Calculated properties

GGA-PBEsol run on InGa5Al2O12 (space group P1) finished: electron effective mass = 0.26 m₀
optB88-vdW run on In3GaTeSe3 (space group Pm) finished: orientationally averaged effective hole mass (harmonic average) = 0.553 m₀
GGA-PBEsol run on KVBrCl5 (space group Imm2) (remark: doubtful: the gap is so narrow that the bands may be inverted) finished: electron effective mass = 1.69 m₀
SG4 run on La2AgGa3 (space group Cm) finished: formation enthalpy = -0.62 eV atom⁻¹